With DD-r2SCAN, we obtain for a vacant O site next to a Sn atom occupying a Si lattice site (VO–SnSi) in α-quartz silica (total magnetic moment 1 μB for q = +1 and 0 μB for q = 0) (remark: one charge is never the lowest (negative U)) a transition level above valence band (+1/0) of 3.54 eV and a transition level below conduction band (+1/0) of 7.04 eV.
Calculations on amorphous silicon oxycarbide with 9% C and without H, containing one interstitial In atom (mean of per-cell minimum-energy sites) with r2SCAN+rVV10 on r2SCAN geometries (remark: not checked against measurements; the glass is a bond-switching model; a charge between them is left out, as it didn't stay on the guest; inside a band) yield a transition level above valence band (+3/+1) of -0.19 eV.